Calculated properties

r2SCAN meta-GGA run on Ti4Bi2N (I4/mmm) finished: ρλ product along the least favorable axis = 117 ×10⁻¹⁶ Ω m²
r2SCAN+rVV10 run on Sr₂Pd₃Bi₄ (Fmmm) finished: ρλ product along the least favorable axis = 28.6 ×10⁻¹⁶ Ω m²
r2SCAN meta-GGA run on Ti₂NbZn₃ (P4/mmm) finished: ρλ product along the least favorable axis = 28.4 ×10⁻¹⁶ Ω m²
r2SCAN meta-GGA run on Ti6IrTe2 (P-62m) finished: ρλ product along the least favorable axis = 46.3 ×10⁻¹⁶ Ω m²
r2SCAN meta-GGA run on Ba₂PdAu₇ (P4̄m2) finished: ρλ product along the least favorable axis = 37.7 ×10⁻¹⁶ Ω m²
r2SCAN meta-GGA run on Ta₅Mo₄Pd (P4/mmm) finished: ρλ product along the least favorable axis = 18.5 ×10⁻¹⁶ Ω m²
r2SCAN+rVV10 run on CaAuBi₂ (P4/nmm) finished: ρλ product along the least favorable axis = 22.2 ×10⁻¹⁶ Ω m²
r2SCAN meta-GGA run on Y₂Pd₃Al₉ (C2/c) finished: ρλ product along the least favorable axis = 39.2 ×10⁻¹⁶ Ω m²
r2SCAN meta-GGA run on Ca₃Zn₆Ge₅ (Pmmn) finished: ρλ product along the least favorable axis = 77.4 ×10⁻¹⁶ Ω m²
r2SCAN meta-GGA run on SrPt₂AlSi (I4̄m2) finished: ρλ product along the least favorable axis = 33.7 ×10⁻¹⁶ Ω m²
r2SCAN meta-GGA run on Co₃Ru (P6̄m2) finished: ρλ product along the least favorable axis = 35.3 ×10⁻¹⁶ Ω m²
r2SCAN meta-GGA run on Y₈Ag₂Ga (C2/m) finished: ρλ product along the least favorable axis = 50.6 ×10⁻¹⁶ Ω m², charge-current spin polarization P_j = 22 %